First-principles data

Cu₂Y₂O₂TeSe [P4mm] by r2SCAN meta-GGA → field gradient Vzz (Cu) 1.10 ×10²¹ V/m², field gradient's asymmetry (Cu) 0.20, quadrupole coupling size (Cu) 5.83 MHz, highest NQR line (Cu) 2.93 MHz, field gradient Vzz (O) 0.67 ×10²¹ V/m², field gradient's asymmetry (O) 0.69
Ru₂SmSi₂ [I4/mmm] by r2SCAN meta-GGA → field gradient Vzz (Ru) 5.99 ×10²¹ V/m², field gradient's asymmetry (Ru) 0.00, quadrupole coupling size (Ru) 66.7 MHz, highest NQR line (Ru) 20.0 MHz, field gradient Vzz (Si) 2.69 ×10²¹ V/m², field gradient's asymmetry (Si) 0.00
CuNbS3 [Pnma] by r2SCAN meta-GGA → field gradient Vzz (Cu) 3.13 ×10²¹ V/m², field gradient's asymmetry (Cu) 0.72, quadrupole coupling size (Cu) 16.7 MHz, highest NQR line (Cu) 9.02 MHz, field gradient Vzz (Nb) -3.75 ×10²¹ V/m², field gradient's asymmetry (Nb) 0.37
HfZrPt6 [P4/mmm] by r2SCAN meta-GGA → field gradient Vzz (Hf) -0.54 ×10²¹ V/m², field gradient's asymmetry (Hf) 0.00, quadrupole coupling size (Hf) 43.7 MHz, highest NQR line (Hf) 9.37 MHz, field gradient Vzz (Zr) 0.28 ×10²¹ V/m², field gradient's asymmetry (Zr) 0.00
Pd₉MnZr₂ [P4/mmm] by r2SCAN meta-GGA → field gradient Vzz (Zr) -0.10 ×10²¹ V/m², field gradient's asymmetry (Zr) 0.00, quadrupole coupling size (Zr) 0.420 MHz, highest NQR line (Zr) 0.126 MHz, field gradient Vzz (Mn) 0.48 ×10²¹ V/m², field gradient's asymmetry (Mn) 0.00
CdK₂O₂ [Pbcn] by r2SCAN meta-GGA → field gradient Vzz (K) 4.02 ×10²¹ V/m², field gradient's asymmetry (K) 0.26, quadrupole coupling size (K) 5.87 MHz, highest NQR line (K) 2.97 MHz, field gradient Vzz (Cd) -12.5 ×10²¹ V/m², field gradient's asymmetry (Cd) 0.87
NiSe [R3̄m] by r2SCAN+rVV10 → field gradient Vzz (Ni) 4.63 ×10²¹ V/m², field gradient's asymmetry (Ni) 0.00, quadrupole coupling size (Ni) 18.1 MHz, highest NQR line (Ni) 9.06 MHz, field gradient Vzz (Se) -3.07 ×10²¹ V/m², field gradient's asymmetry (Se) 0.00
VCu₂KCl₈ [P1̄] by r2SCAN+rVV10 → field gradient Vzz (K) -1.45 ×10²¹ V/m², field gradient's asymmetry (K) 0.33, quadrupole coupling size (K) 2.12 MHz, highest NQR line (K) 1.08 MHz, field gradient Vzz (Cu) -7.61 ×10²¹ V/m², field gradient's asymmetry (Cu) 0.27
ZnC₄N₂S₄O₈F₁₂ [P2₁/c] by r2SCAN+rVV10 → field gradient Vzz (Zn) -2.79 ×10²¹ V/m², field gradient's asymmetry (Zn) 0.11, quadrupole coupling size (Zn) 8.22 MHz, highest NQR line (Zn) 2.46 MHz, field gradient Vzz (N) 8.99 ×10²¹ V/m², field gradient's asymmetry (N) 0.30
La6Co2Rh [P-31m] by r2SCAN+rVV10 → field gradient Vzz (La) 2.89 ×10²¹ V/m², field gradient's asymmetry (La) 0.41, quadrupole coupling size (La) 14.4 MHz, highest NQR line (La) 3.04 MHz, field gradient Vzz (Co) -0.02 ×10²¹ V/m², field gradient Vzz (Rh) -1.97 ×10²¹ V/m²
R-MnO₂ by r2SCAN+U → field gradient Vzz (Mn) 0.93 ×10²¹ V/m², field gradient's asymmetry (Mn) 0.34, quadrupole coupling size (Mn) 7.40 MHz, highest NQR line (Mn) 2.17 MHz
MnRb₂GeBr₆ [Fm3̄m] by r2SCAN+U+rVV10 → field gradient Vzz (Rb) 0.00 ×10²¹ V/m², field gradient Vzz (Mn) 0.00 ×10²¹ V/m², field gradient Vzz (Ge) -0.162 ×10²¹ V/m², field gradient's asymmetry (Ge) 0.00, quadrupole coupling size (Ge) 0.768 MHz, highest NQR line (Ge) 0.128 MHz
ZrTmSb [I4/mmm] by r2SCAN meta-GGA → field gradient Vzz (Zr) -2.78 ×10²¹ V/m², field gradient's asymmetry (Zr) 0.50, quadrupole coupling size (Zr) 11.8 MHz, highest NQR line (Zr) 3.39 MHz, field gradient Vzz (Sb) 1.78 ×10²¹ V/m², field gradient's asymmetry (Sb) 0.00
TiN₃Cl₃ [P1̄] by r2SCAN+rVV10 → field gradient Vzz (Ti) 2.74 ×10²¹ V/m², field gradient's asymmetry (Ti) 0.82, quadrupole coupling size (Ti) 16.4 MHz, highest NQR line (Ti) 3.25 MHz
Rh₃Zr₂Sc [P4/mmm] by r2SCAN meta-GGA → field gradient Vzz (Sc) -0.64 ×10²¹ V/m², field gradient's asymmetry (Sc) 0.00, quadrupole coupling size (Sc) 3.41 MHz, highest NQR line (Sc) 0.731 MHz, field gradient Vzz (Zr) -0.95 ×10²¹ V/m², field gradient's asymmetry (Zr) 0.00
InPt₆Pa [P4/mmm] by r2SCAN meta-GGA → field gradient Vzz (In) 1.10 ×10²¹ V/m², field gradient's asymmetry (In) 0.00, quadrupole coupling size (In) 20.5 MHz, highest NQR line (In) 3.41 MHz
Co₂TeSeBr₂ [Pmm2] by r2SCAN+rVV10 → field gradient Vzz (Te) -16.6 ×10²¹ V/m², field gradient's asymmetry (Te) 0.83, field gradient Vzz (Se) -12.7 ×10²¹ V/m², field gradient's asymmetry (Se) 0.83
Ir₂BaF₁₂ [P1̄] by r2SCAN+rVV10 → field gradient Vzz (Ba) -4.59 ×10²¹ V/m², field gradient's asymmetry (Ba) 0.77, quadrupole coupling size (Ba) 26.2 MHz, highest NQR line (Ba) 14.3 MHz
GaNi₂Fe₂ [R3̄m] by r2SCAN meta-GGA → field gradient Vzz (Fe) 2.87 ×10²¹ V/m², field gradient's asymmetry (Fe) 0.00, field gradient Vzz (Ni) -1.67 ×10²¹ V/m², field gradient's asymmetry (Ni) 0.01, quadrupole coupling size (Ni) 6.53 MHz, highest NQR line (Ni) 3.26 MHz
Y6PdTe5 [C2/m] by r2SCAN+rVV10 → field gradient Vzz (Pd) -5.70 ×10²¹ V/m², field gradient's asymmetry (Pd) 0.72, quadrupole coupling size (Pd) 90.9 MHz, highest NQR line (Pd) 25.2 MHz
Hf2RhGe2 [C2/m] by r2SCAN meta-GGA → field gradient Vzz (Rh) 5.06 ×10²¹ V/m², field gradient's asymmetry (Rh) 0.15
Ra₂MnO₆H₆ [P2₁/c] by r2SCAN+U → field gradient Vzz (Ra) 14.2 ×10²¹ V/m², field gradient's asymmetry (Ra) 0.52, field gradient Vzz (Mn) 5.39 ×10²¹ V/m², field gradient's asymmetry (Mn) 0.43, quadrupole coupling size (Mn) 43.0 MHz, highest NQR line (Mn) 12.5 MHz
Zn₄B₆O₁₂S [I4̄3m] by r2SCAN meta-GGA → field gradient Vzz (Zn) -2.64 ×10²¹ V/m², field gradient's asymmetry (Zn) 0.00, quadrupole coupling size (Zn) 7.78 MHz, highest NQR line (Zn) 2.33 MHz, field gradient Vzz (B) -0.14 ×10²¹ V/m², field gradient's asymmetry (B) 0.00
AgPt₂Mg₃ [P4/mmm] by r2SCAN meta-GGA → field gradient Vzz (Ag) 4.30 ×10²¹ V/m², field gradient's asymmetry (Ag) 0.00